crystal; symmetry; method; result
cryolite-type Na3ScCl6; -; DFT-r2SCAN; "electron effective mass at 2° from the a axis 14 mₑ; electron mass 2° off the ab-plane normal 20 mₑ; electron effective mass me* along the b direction 20 mₑ"
KCaNb2O6F; Imma; DFT-r2SCAN; "effective electron mass in the a direction 0.62 mₑ; electron effective mass along c 0.98 mₑ; electron effective mass me* along the b direction 1.2 mₑ"